compound	space group	case	theory	remark	result
TiSiGe	Fdd2	under uniaxial strain of +3% in the [100] direction, other dimensions fixed	r²SCAN	doubtful	energy relative to the unstrained cell 10.27 meV/atom
CrRh2Te4	C2/m	-1% biaxial strain parallel to (100)	SevenNet-0 (machine-learned potential)	-	energy relative to the unstrained cell 1.155 meV/atom; mean in-plane stress, positive in tension -0.759 GPa
Ca2CrP3	P-1	-3% (001) biaxial strain, out-of-plane dimension fixed	PET-OMAD-S (machine-learned potential)	-	energy relative to the unstrained cell 12.55 meV/atom; mean in-plane stress, positive in tension -3.930 GPa
Zr2Ti3Ge4	P21/c	+2.4% (001) biaxial strain, out-of-plane dimension fixed	PET-OMat-S (machine-learned potential)	-	energy relative to the unstrained cell 18.10 meV/atom; mean in-plane stress, positive in tension 6.629 GPa
Ag2Cd2InGa	Pm	+1.2% biaxial strain in the (001) plane	PET-OMAD-S (machine-learned potential)	-	energy relative to the unstrained cell 1.266 meV/atom; mean in-plane stress, positive in tension 0.841 GPa
AgAlSiTe4	I-4	+1.6% uniaxial strain along [001]	PET-OMAD-S (machine-learned potential)	-	energy relative to the unstrained cell 0.901 meV/atom; uniaxial stress, positive in tension 0.604 GPa
HfZrSn2S8	P2/m	+4.5% shear, axes [100] and [010]	rev-vdW-DF2	-	energy relative to the unstrained cell 5.363 meV/atom; shear stress 1.663 GPa
TiSnPtS6	P3m1	-0.8% biaxial strain in the (0001) plane	r²SCAN+rVV10	-	energy relative to the unstrained cell 1.688 meV/atom; mean in-plane stress, positive in tension -1.559 GPa
bismuth dioxide	C2/c	+3% biaxial strain parallel to (100)	MACE-MPA-0 (machine-learned potential)	-	energy relative to the unstrained cell 11.30 meV/atom; mean in-plane stress, positive in tension 3.670 GPa
pyrochlore scandium disilicate	Fd-3m	+4.5% shear, axes [001] and [110]	r²SCAN	-	energy relative to the unstrained cell 8.474 meV/atom; shear stress 6.543 GPa
FeCu12In3	P4/mmm	under uniaxial strain of +4.5% in the [100] direction, other dimensions fixed	SevenNet-l3i5 (machine-learned potential)	-	energy relative to the unstrained cell 11.65 meV/atom; uniaxial stress, positive in tension 5.839 GPa
Ga2AlAs3	Cmc21	ε_[100] = -0.5%, uniaxial	GFN1-xTB (tight binding)	-	energy relative to the unstrained cell 0.147 meV/atom; uniaxial stress, positive in tension -0.410 GPa